- Rh2PtAl (I-4m2): rev-vdW-DF2 density of states N(E) averaged over approximately EF ± 0.4 eV 1.001 states/eV per atom
- Mn₃FeAl₄ (P4/mmm): r2SCAN meta-GGA density of states N(E) averaged over approximately EF ± 0.4 eV 0.645 states/eV per atom, degree of spin polarisation around EF -33.37 %, highest spin magnetic moment among all atomic sites 2.678 μB
- Cu₈Sn (I4/mmm), (001) facet, d_slab = 5.6 Å: r2SCAN meta-GGA (remark: doubtful) work function Φ 4.4 eV
- Pd₄In₃Al (P4/mmm): DFT (PBEsol) elastic stiffness constant C33 168.9 GPa, elastic stiffness constant C44 64.05 GPa, νH 0.366, longitudinal wave speed cL in a polycrystal 4.452 km s⁻¹, polycrystalline transverse sound velocity 2.044 km s⁻¹, Debye temperature from elastic wave velocities 270.1 K
- Au₄AgCu₂Sn₅ (P3m1), platinum incorporated on the gold sublattice (site 2 of 4), sublattice concentration 1/12: HISS density of states N(E) averaged over approximately EF ± 0.4 eV 0.296 states/eV per atom
- Ba5Ta4O15 (P-3m1), As substituting for O (site 3 of 3), 1 in 15: DD-r2SCANH (remark: doubtful) net magnetic moment of the simulation cell (spin only) 0.000 μB, highest spin magnetic moment among all atomic sites 0.000 μB
- Mn₂PtNi₉ (P-3m1): DFT (PBEsol) (remark: without LO-TO splitting) maximum zone-center phonon frequency (no LO-TO splitting) 292 cm-1
- Co₂Ni₃Al₅ (P4/mmm), neutral cobalt vacancy, calculated in a cell of 40 atoms: DFT (PBEsol) mean outward NN displacement Δr around the defect -0.058 angstrom, greatest distance moved by any host atom 0.062 angstrom
- Mg₄Sc₃Ag (P4/mmm), (110) facet, d_slab = 12.3 Å: r2SCAN+SOC work function Φ 3.8 eV
- Cu₃Si (P6₃/mmc), (0001) facet, d_slab = 10.2 Å: DFT-LDA (remark: doubtful: it includes the strain energy of another functional's geometry) surface energy σ 1.5 J/m²
- Ta2NbO6 (P42/mnm), neutral Ta vacancy, 36-atom cell, from the pure elements: WC (remark: doubtful: it includes the strain energy of another functional's geometry) E_f 2.4 eV
- CuZnCdInS₄ (I-4): DFT-LDA (remark: doubtful: it includes the strain energy of another functional's geometry) E_form -0.7 eV per atom
- CaAuBi (F-43m), (110) surface, 4.8 Å film: DFT (PBEsol) density of states N(E) averaged over approximately EF ± 0.2 eV 0.199 states/eV per atom
- MgZn₅O₆ (P-4m2), neutral magnesium vacancy, calculated in a cell of 48 atoms: r2SCAN meta-GGA mean outward NN displacement Δr around the defect 0.304 angstrom, greatest distance moved by any host atom 0.305 angstrom
- Sn₃PtS₇Se (Cm), antimony incorporated on the tin sublattice (next to 6 S), sublattice concentration 1/6: HSE06 hybrid DFT (remark: doubtful: it includes the strain energy of another functional's geometry) substitution energy E_sub 1.3 eV
- Ba₄PtPd₂ (I-42d): r2SCAN meta-GGA density of states N(E) averaged over approximately EF ± 0.4 eV 0.548 states/eV per atom
- ScHfPd6 (P4/mmm): r2SCAN meta-GGA a 3.978 angstrom, length of lattice vector c 7.961 angstrom, D_calc 11.36 g/cm3, mean distance to the closest neighbouring atom 2.801 angstrom, average distance d_avg from Sc to the 12 nearest atoms 2.825 angstrom
- Heusler ScPd2Al (Fm-3m), (110) surface, 8.9 Å film: r2SCAN meta-GGA surface energy σ 1.4 J/m²
- Nb14MoRh (P4/mmm), neutral Nb vacancy (site 2 of 5), 32-atom cell, from the pure elements: LAK (remark: doubtful: it includes the strain energy of another functional's geometry) E_f 1.6 eV
- NiAs-type MgTe (P63/mmc), V substituting for Mg, 1 in 36: HSE06 hybrid DFT (remark: doubtful) calculated widest DOS gap near the Fermi level EF 1.485 eV, calculated energy separation between the highest filled and lowest empty states 1.485 eV [lab value: undoped MgTe (zincblende, F-43m): band gap = 3.4 eV (direct, low temperature)]
- NbCr₄Ga (F-43m), silicon incorporated on the gallium sublattice, sublattice concentration 1/4: optB88-vdW density of states N(E) averaged over approximately EF ± 0.4 eV 0.633 states/eV per atom
- Ti₂W (I4/mmm), (110) facet, d_slab = 13.5 Å: v2-sregTM calculated band-gap energy 0.0 eV
- PdSnS (P2₁3): DFT (PBEsol) longitudinal wave speed cL in a polycrystal 4.859 km s⁻¹, polycrystalline transverse sound velocity 2.550 km s⁻¹, Debye temperature from elastic wave velocities 318.2 K
- Y₅InSe₄ (I4/m), (001) facet, d_slab = 8.7 Å: r2SCAN meta-GGA work function Φ 3.0 eV
- Sr2CuO3 (Immm), Zr substituting for Cu, 1 in 5: HSE06 hybrid DFT density of states N(E) averaged over approximately EF ± 0.4 eV 0.208 states/eV per atom
- BaPt₂Al₂ (I4/mmm), (101) facet, d_slab = 8.0 Å: HSE06 hybrid DFT (remark: doubtful: it includes the strain energy of another functional's geometry) surface energy σ 1.0 J/m²
- Ra₂SrPtO₆ (Fm-3m), (110) facet, d_slab = 6.1 Å: HSE03 (remark: doubtful) calculated minimum direct band gap 0.372 eV
- cubic double perovskite Sr₂AlNbO₆, tellurium incorporated on the aluminum sublattice, sublattice concentration 1/4: PBEsol+DMFT largest long-lived d-shell local moment in the paramagnetic state 0.759 μB, maximum instantaneous local moment of a d shell 1.512 μB
- Tl₂ZrF₆ (P-3m1), (10-10) facet, d_slab = 5.3 Å: HSE06 hybrid DFT mean distance to the closest neighbouring atom 2.181 angstrom, slab thickness between the outermost nuclei 3.453 angstrom, shortest interatomic contact 1.991 angstrom
- TaNi₂S₃ (P2₁/m), sheet, 1 monolayer: HSE06+D3(BJ) calculated band-gap energy 0.0 eV
- Ag₃Al₇ (C2/m), (110) facet, d_slab = 11.5 Å: r2SCAN meta-GGA surface energy σ 0.9 J/m²
- BaMg₂AgGe (I4mm), neutral germanium on the silver site, calculated in a cell of 25 atoms: vdW-DF3-opt2 density of states N(E) averaged over approximately EF ± 0.4 eV 0.391 states/eV per atom